| compound | case | theory | remark | result |
|---|---|---|---|---|
| substitutional nitrogen impurity (N_O) in amorphous In-Ga-Zn-O of composition In:Ga:Zn = 1:3:2 | oxygen site, original nearest neighbors: Ga 1.82 Å, Zn 1.99 Å, Zn 2.00 Å, Zn 2.02 Å | r²SCAN | a learned potential made the glass; not checked against measurements, and a related check on crystals missed; a single hole may be bound too weakly; one site in one model | effective U of the defect 0.24 eV |
| O vacancy near the SiO2/4H-SiC(1-100) interface | 4.6 Å from interface 2 in a-SiO2, coordinated by 2 Si | HSE06 | one site in one model; this method missed its lab check | effective U for charge state 0 1.29 eV; effective U for charge state -1 0.42 eV |
| Al2O3/Al0.25Ga0.75N(0001) interface with a nearby oxygen vacancy | interface 1, Al0.25Ga0.75N (0001) (Ga face)/amorphous Al2O3, d = 3.0 Å into the Al2O3, site bonded to 4 Al atoms | HISS | one site in one model; a lower structure may be missing; the same calculation in HSE06 missed its lab check | effective U for charge state +1 0.22 eV |
| peroxide defect formed by hole self-trapping (charge state +2) in low-density a-InGaZnO4 (4.75 g/cm³) | on atoms no more than a few Å from an O site at the VB top that originally had Zn–O bonds of 1.92 and 1.94 Å and one In–O bond of 2.12 Å | HSE06 (relaxed in HSE06) | a learned potential made the glass; not checked against measurements, and a related check on crystals missed; one site in one model; includes a lasting rearrangement of the glass | effective U of the defect -0.44 eV |
| interstitial O in amorphous In-Ga-Zn oxide (In:Ga:Zn = 1:3:6) | at a site where it rests at charge 0 as a peroxide ion, with O bonded to Ga at 1.92 Å, Zn at 2.13 Å, Zn at 2.19 Å, and O bonded to Zn at 2.08 Å, Ga at 2.08 Å | DD-PBE0 | a learned potential made the glass; not checked against measurements, and a related check on crystals missed; a single hole may be bound too weakly; one site in one model; includes a lasting rearrangement of the glass; a lower form of another sort isn't counted | effective U of the defect -0.99 eV |
| self-localized holes in the peroxide configuration (q = +2) in an amorphous In-Ga-O network with 3 In to every 1 Ga | within a few Å of a VBM O site, initial bonds: O–In 2.05 Å, O–In 2.14 Å, O–In 2.19 Å | HISS | a learned potential made the glass; not checked against measurements, and a related check on crystals missed; a single hole may be bound too weakly; one site in one model; a lower form of another sort isn't counted | effective U of the defect -1.71 eV |
| Si•(O₂Si) dangling bond near the Si(110)/SiO2 boundary | at a depth of 1.4 Å in amorphous SiO2 from interface 1 | TASK | one site in one model; the same calculation in HSE06 missed its lab check | effective U for charge state 0 1.20 eV |
| interstitial O2 in amorphous In-Zn-O (In:Zn = 1:5) | at a site beside a void where it rests at charge 0 as a triplet O2 molecule, with O bonded to Zn at 2.35 Å, Zn at 2.46 Å, and O bonded to Zn at 2.43 Å | HISS | a learned potential made the glass; not checked against measurements, and a related check on crystals missed; one site in one model | effective U of the defect 0.07 eV |